Computed values

According to DFT-HSE06, a Sb dopant on a Te site ($\mathrm{Sb_{Te}}$) in ordered Mg$_{0.75}$Cd$_{0.25}$Te (space group P-43m) (an ordered alloy) (remark: not checked against measurements) has a lowest stable charge of -1 e.